Calculated properties

We ran DFT-HSE06 on Pb substituting for Zr in Ruddlesden-Popper Ba2ZrO4 in I4/mmm (1 in 5) (remark: doubtful: it includes the strain energy of another functional's geometry) and found that its substitution energy E_sub is 8.4 eV.

When Y2Zn6Ge3 in P-62m is calculated with vdW-DF-cx, the average DOS within approximately ±0.4 eV of the Fermi level is 0.176 states/eV per atom.

We ran DFT-PBEsol on Ca substituting for Sc in Sc2CdSe4 in I41/amd (1 in 8) and found that its unit-cell edge length a is 7.911 angstrom, its c lattice constant is 11.29 angstrom, its average nearest-neighbor distance at the 6-coordinate dopant site is 2.862 angstrom and its lattice volume change on a per-atom basis is 1.401 %.

We ran DFT-r2SCAN on Rb2PdCl4F2 in C2/m and found that its unit-cell edge length a is 11.81 angstrom, its length of lattice vector b is 6.801 angstrom and its c lattice constant is 6.929 angstrom.

We ran DFT (LDA) on a thin (100)-oriented layer of Ba2MgAsSb (about 10 Å thick (on the ordered crystal's own axes), with Sr for the outermost Ba) and found that its VBM depth below vacuum is 3.9 eV.

We ran DFT-PBEsol on a (100) slab of ordered MgS0.8Se0.2 in I4/mmm (5.6 Å film) and found that its E_vac − E_CBM is 4.1 eV.

We ran DFT-HSE06 on the (100) surface of SrRhNiGa2 in I-4m2 (6.2 Å film) (remark: doubtful: it includes the strain energy of another functional's geometry) and found that its surface energy is 1.2 J/m^2.

We ran DFT-r2SCAN on a neutral sodium-site vacancy (V_Na) (site 1 of 2) in Na2MnZrSe4 in P2/m (32-atom cell) (remark: not the ground state) and found that its net spin magnetic moment per cell is 19 μ_B and its maximum spin magnetic moment on a single atom is 4.431 μ_B.

When Sn4SeS4 in I4/m is calculated with PBEsol+D3(BJ) (remark: doubtful: it includes the strain energy of another functional's geometry), the E_mix (ref. Sn4S5 and Sn4Se5, both I4/m) is 1.411 meV per atom.

We ran DFT-HSE06 on a neutral Ge-on-W antisite (next to 3 Ge and 7 Si) in W3GeSi5 in Fmm2 (27-atom cell) and found that its average DOS within approximately ±0.4 eV of the Fermi level is 0.182 states/eV per atom.

We ran AM05 on substitutional indium on the zinc site (In_Zn) (site 3 of 3) in Ba4PdZn3 in Pmm2 (1 in 12) (remark: doubtful: it includes the strain energy of another functional's geometry) and found that its substitution energy E_sub is -0.8 eV.

We ran DFT-PBEsol on TiV2SnO in Cmcm and found that its mean atomic volume is 14 Å³/atom.

When Co5Al3 in Cmmm is calculated with DFT-PBEsol, the heat of formation is -0.4 eV per atom.

We ran DFT-HSE06 on a (110) slab of Ti4Nb3 in I4/mmm (4.6 Å film) and found that its average DOS within approximately ±0.2 eV of the Fermi level is 0.981 states/eV per atom.

We ran EAM (force field) on Au5Ag4Al in P4/mmm (remark: doubtful: it relaxed to a cell whose proportions differ from the given one's by over 8%) and found that its elastic constant C44 is 45.56 GPa, its isotropic Poisson ratio (VRH) is 0.386, its longitudinal wave velocity of the polycrystalline aggregate is 3.501 km s⁻¹, its isotropic aggregate VS is 1.511 km s⁻¹ and its elastic Debye temperature θD is 198.6 K.

When a neutral indium-site vacancy (V_In) (5-fold site) in CaPt2In7 in I4/mmm (30-atom cell, from the pure elements) is calculated with MACE-MPA-0 (machine-learned potential), the E_f is 0.9 eV.